Calculated properties

- SrCaSi (F-43m), neutral Ca(Sr) center, 24-atom cell, from the pure elements: SOGGA formation energy -0.11 eV
- Zr3TaC2N2 (R-3m), neutral N vacancy, 32-atom cell, from the pure elements: GGA-PBEsol formation energy 3.22 eV
- AlHfNbO6 (P42nm), neutral Nb(Hf) center, 36-atom cell, from the pure elements: BLYP (remark: doubtful: it includes the strain energy of another functional's geometry) formation energy 2.69 eV
- Zr3Pt4Sb4 (I-42m), neutral V(Zr) center (site 1 of 2), 33-atom cell, from the pure elements: r²SCAN formation energy 4.99 eV
- HfNbZn2 (P4/mmm), neutral V(Hf) center, 32-atom cell, from the pure elements: vdW-DF-C09 (remark: doubtful: it includes the strain energy of another functional's geometry) formation energy 3.25 eV
- Mg3Cd3STe5 (P3m1), neutral Cd(i) center, 48-atom cell, from the pure elements: HSE06 (remark: doubtful: it includes the strain energy of another functional's geometry) formation energy 1.79 eV
- ordered ZnS0.5Te0.5 (R3m), neutral V(Te) center (site 2 of 2), 32-atom cell, from the pure elements: GGA-PBEsol formation energy 2.60 eV
- Sc4PdAu2Ga (R-3m), neutral Pd-on-Au antisite, 32-atom cell, from the pure elements: r²SCAN formation energy -0.19 eV
- NbW2MoS8 (Pmm2), neutral S-on-W antisite (site 1 of 2), 24-atom cell, from the pure elements: r²SCAN+rVV10 (remark: doubtful: it includes the strain energy of another functional's geometry) formation energy 5.77 eV
- CoPdAs6 (C2/m), neutral V(As) center (site 2 of 4), 32-atom cell, from the pure elements: r²SCAN formation energy 1.81 eV
- Y4Ir7Ge6 (Im-3m), neutral Y(Ir) center (4-fold site), 34-atom cell, from the pure elements: PET-MAD-S 1.6 (machine-learned potential) formation energy 2.01 eV
- CaCu4In8 (C2/m), neutral Cu(In) center (10-fold site), 26-atom cell, from the pure elements: r²SCAN formation energy -0.38 eV
- Ti4MoCu3 (P4/mmm), neutral V(Cu) center (next to 6 Cu and 8 Ti), 32-atom cell, from the pure elements: SevenNet-0 (machine-learned potential) formation energy 0.89 eV
- SrMg7Al5 (Cm), neutral V(Mg) center (next to 5 Al, 8 Mg and 1 Sr), 26-atom cell, from the pure elements: HSE06 (remark: doubtful: it includes the strain energy of another functional's geometry) formation energy 0.95 eV
- RbK2Ag3Sb2 (R-3m), neutral V(Rb) center, 32-atom cell, from the pure elements: r²SCAN formation energy 2.29 eV
- Co7Ni5 (Pmm2), neutral Co vacancy (site 1 of 5), 36-atom cell, Ni-rich: GAM (remark: doubtful: it includes the strain energy of another functional's geometry) formation energy 2.27 eV
- NbTi3O8 (Pmm2), neutral V(Ti) center (site 2 of 3), 24-atom cell, from the pure elements: r²SCAN (remark: doubtful: a missing or small moment may come from starting with too little spin, or none) formation energy 11.90 eV
- WSTe, neutral Te(W) center (12-fold site) in a sheet, 36-atom cell, from the pure elements: HSE06 formation energy 5.72 eV
- Mg14YMn (P-6m2), neutral V(Mg) center (next to 10 Mg and 2 Y), 32-atom cell, from the pure elements: AM05 (remark: doubtful: it includes the strain energy of another functional's geometry) formation energy 0.90 eV
- Mo2Ir5Pt (Amm2), neutral Pt(Ir) center (site 3 of 3), 32-atom cell, from the pure elements: r²SCAN+SOC formation energy 0.27 eV
- Fe8Zn (I4/mmm), neutral Zn(Fe) center (14-fold site), 27-atom cell, Zn-rich: GGA-PBEsol formation energy -0.03 eV
- CaCr2B6 (Immm), neutral V(B) center (site 1 of 2), 27-atom cell, from the pure elements: r²SCAN formation energy 1.71 eV
- Zr3RuFe2 (P4/mmm), neutral Ru vacancy, 24-atom cell, from the pure elements: r²SCAN (remark: doubtful) formation energy 2.23 eV
- TaW3S4Se4 (Imm2), neutral Ta(i) center, 24-atom cell, from the pure elements: vdW-DF3-opt1 (remark: doubtful: it includes the strain energy of another functional's geometry) formation energy 1.01 eV
- UIr2Si2 (I4/mmm), neutral V(U) center, 30-atom cell, from the pure elements: LDA (remark: doubtful: it includes the strain energy of another functional's geometry) formation energy 2.97 eV
- RhPdNi2Ge2 (P4mm), neutral V(Ge) center (next to 4 Ni, 1 Pd and 4 Rh), 24-atom cell, from the pure elements: SevenNet-l3i5 (machine-learned potential) formation energy 2.96 eV
- Nb2Rh3Ni3 (Pmmm), neutral Rh-on-Ni antisite (next to 4 Nb, 2 Ni and 6 Rh), 32-atom cell, from the pure elements: r²SCAN+rVV10 formation energy -0.24 eV
- Hf3Pd4Bi2Sb2 (Fmm2), neutral Hf interstitial, 33-atom cell, from the pure elements: HSE06 (remark: doubtful: it includes the strain energy of another functional's geometry) formation energy 0.99 eV
- CsCd4P3 (P4/mmm), neutral Cd interstitial, 32-atom cell, from the pure elements: LDA (remark: doubtful: it includes the strain energy of another functional's geometry) formation energy 1.62 eV
- PdAu3Cu2In3 (P-62m), neutral V(In) center, 27-atom cell, from the pure elements: r²SCAN+SOC (remark: doubtful: it includes the strain energy of another functional's geometry) formation energy 0.75 eV
- ordered Sn0.125Ge0.625Si0.25 (Pmm2), neutral V(Sn) center, 32-atom cell, from the pure elements: HSE06 (remark: doubtful: it includes the strain energy of another functional's geometry) formation energy 3.26 eV
- ZrPtS3Se (P3m1), neutral Zr(Pt) center, 24-atom cell, from the pure elements: rev-vdW-DF2 formation energy -2.50 eV